First-principles data

[r2SCAN+rVV10//rev-vdW-DF2] the reaction Mo(C6H6)2(g) → Mo(s) + 2 C6H6(g) (remark: this method missed its lab check, putting depositions too far uphill): reaction energy without zero-point or thermal corrections = -1.48 eV, reaction free energy ΔG(T = 200 °C, pi = 1 bar for each gas) = -2.25 eV, reaction free energy ΔG(T = 300 °C, pi = 1 bar for each gas) = -2.41 eV, reaction free energy ΔG(T = 400 °C, pi = 1 bar for each gas) = -2.57 eV
[RPBE//rev-vdW-DF2] reaction Ru(MeCp)2(g) + 12 NH3(g) → Ru(s) + 12 HCN(g) + 19 H2(g) (remark: this method missed its lab check, putting depositions too far uphill): reaction energy without zero-point or thermal corrections = 24.09 eV, reaction free energy ΔG(T = 200 °C, pi = 1 bar for each gas) = 8.08 eV, reaction free energy ΔG(T = 300 °C, pi = 1 bar for each gas) = 5.66 eV, reaction free energy ΔG(T = 400 °C, pi = 1 bar for each gas) = 3.19 eV
[optB88-vdW//rev-vdW-DF2] reaction Ni(acac)2(g) + 4 SiH3Cl(g) → NiSi2(s) + 2 SiCl2(g) + 3 C2H2(g) + 4 CO(g) + 10 H2(g), acac: acetylacetonate (remark: this method missed its lab check, putting depositions too far uphill): reaction energy without zero-point or thermal corrections = 14.56 eV, reaction free energy ΔG(T = 200 °C, pi = 1 bar for each gas) = 3.65 eV, reaction free energy ΔG(T = 300 °C, pi = 1 bar for each gas) = 1.73 eV, reaction free energy ΔG(T = 400 °C, pi = 1 bar for each gas) = -0.21 eV
[r2SCAN+rVV10//rev-vdW-DF2] the reaction Ir(CH2CHCH2)(CO)3(g) → Ir(s) + CH2CCH2(g) + 3 CO(g) + 1/2 H2(g) (remark: this method missed its lab check, putting depositions too far uphill): reaction energy without zero-point or thermal corrections = 3.52 eV, reaction free energy ΔG(T = 200 °C, pi = 1 bar for each gas) = 0.82 eV, reaction free energy ΔG(T = 300 °C, pi = 1 bar for each gas) = 0.33 eV, reaction free energy ΔG(T = 400 °C, pi = 1 bar for each gas) = -0.16 eV
[r2SCAN+rVV10//rev-vdW-DF2] reaction 23 Mo(s) + Mo(N(CH3)2)4(g) → 8 Mo2C(s) + 4 Mo2N(s) + 12 H2(g) (remark: this method missed its lab check, putting depositions too far uphill): reaction energy without zero-point or thermal corrections = -4.98 eV, reaction free energy ΔG(T = 200 °C, pi = 1 bar for each gas) = -13.84 eV, reaction free energy ΔG(T = 300 °C, pi = 1 bar for each gas) = -15.09 eV, reaction free energy ΔG(T = 400 °C, pi = 1 bar for each gas) = -16.40 eV
[rev-vdW-DF2] reaction 3 Al(CH3)3(g) + NiCl2(g) → NiAl(s) + 2 Al(CH3)2Cl(g) + 5 CH3(g) (remark: this method missed its lab check, putting depositions too far uphill): reaction energy without zero-point or thermal corrections = 3.82 eV, reaction free energy ΔG(T = 200 °C, pi = 1 bar for each gas) = 1.63 eV, reaction free energy ΔG(T = 300 °C, pi = 1 bar for each gas) = 1.25 eV, reaction free energy ΔG(T = 400 °C, pi = 1 bar for each gas) = 0.88 eV
[r2SCAN+rVV10//rev-vdW-DF2] reaction 3 Al(CH3CH(CH2)CH3)3(g) + Cu(P(CH3)3)Cp(g) → CuAl2(s) + Al(CH3CH(CH2)CH3)2Cp(g) + 7 CH3C(CH2)CH3(g) + P(CH3)3(g) + 7/2 H2(g) (remark: this method missed its lab check, putting depositions too far uphill): reaction energy without zero-point or thermal corrections = 4.32 eV, reaction free energy ΔG(T = 200 °C, pi = 1 bar for each gas) = -2.61 eV, reaction free energy ΔG(T = 300 °C, pi = 1 bar for each gas) = -3.83 eV, reaction free energy ΔG(T = 400 °C, pi = 1 bar for each gas) = -5.06 eV
[r2SCAN+rVV10//rev-vdW-DF2] reaction Ta(CH3)3Cl2(g) + 7 SiH4(g) → TaSi2(s) + 3 SiH3CH3(g) + 2 SiH3Cl(g) + 13/2 H2(g) (remark: this method missed its lab check, putting depositions too far uphill): reaction energy without zero-point or thermal corrections = -3.39 eV, reaction free energy ΔG(T = 200 °C, pi = 1 bar for each gas) = -5.18 eV, reaction free energy ΔG(T = 300 °C, pi = 1 bar for each gas) = -5.53 eV, reaction free energy ΔG(T = 400 °C, pi = 1 bar for each gas) = -5.90 eV
[RPBE//rev-vdW-DF2] reaction Ti(N(CH3)2)3Cp(g) + 15/4 [AlH(CH3)2]2(g) → TiAl(s) + 13/2 Al(CH3)3(g) + 3 HCN(g) + 7/2 CH4(g) (remark: this method missed its lab check, putting depositions too far uphill): reaction energy without zero-point or thermal corrections = 2.14 eV, reaction free energy ΔG(T = 200 °C, pi = 1 bar for each gas) = -4.84 eV, reaction free energy ΔG(T = 300 °C, pi = 1 bar for each gas) = -6.22 eV, reaction free energy ΔG(T = 400 °C, pi = 1 bar for each gas) = -7.59 eV
[RPBE//rev-vdW-DF2] reaction Co(iPr-dad)2(g) + Al(CH3CH(CH2)CH3)3(g) → CoAl(s) + 8 CH3CCH(g) + 4 HCN(g) + 23/2 H2(g), iPr-dad: 1,4-diisopropyl-1,4-diazabutadiene (remark: this method missed its lab check, putting depositions too far uphill): reaction energy without zero-point or thermal corrections = 22.15 eV, reaction free energy ΔG(T = 200 °C, pi = 1 bar for each gas) = 3.39 eV, reaction free energy ΔG(T = 300 °C, pi = 1 bar for each gas) = 0.19 eV, reaction free energy ΔG(T = 400 °C, pi = 1 bar for each gas) = -3.02 eV
[rev-vdW-DF2] the reaction Mo(N(CH3)2)4(g) + Si2H6(g) → MoSi2(s) + 4 HN(CH3)2(g) + H2(g) (remark: this method missed its lab check, putting depositions too far uphill): reaction energy without zero-point or thermal corrections = -3.56 eV, reaction free energy ΔG(T = 200 °C, pi = 1 bar for each gas) = -5.12 eV, reaction free energy ΔG(T = 300 °C, pi = 1 bar for each gas) = -5.49 eV, reaction free energy ΔG(T = 400 °C, pi = 1 bar for each gas) = -5.86 eV
[RPBE//rev-vdW-DF2] reaction W(C6H6)2(g) + 5 SiH2I2(g) → WSi2(s) + 3 SiI2(g) + 6 C2H2(g) + 3 H2(g) + 4 HI(g) (remark: this method missed its lab check, putting depositions too far uphill): reaction energy without zero-point or thermal corrections = 15.43 eV, reaction free energy ΔG(T = 200 °C, pi = 1 bar for each gas) = 7.31 eV, reaction free energy ΔG(T = 300 °C, pi = 1 bar for each gas) = 5.81 eV, reaction free energy ΔG(T = 400 °C, pi = 1 bar for each gas) = 4.29 eV